DFT results

crystal & space group & case & theory & remark & result \\
\hline
BaZn$_{2}$(AsO$_{4}$)$_{2}$ & P2$_{1}$/c, #14 & K incorporated on the Ba sublattice ($\mathrm{K_{Ba}}$) & HSE06 & further charges may be stable & transition level above valence band (+1/-1) 0.80 eV; transition level below conduction band (+1/-1) 4.39 eV \\
half-Heusler ScPtSb & - & (100) surface, ScSb termination above Pt, from the bulk band edges & r2SCAN & - & ionization energy 3.7 eV \\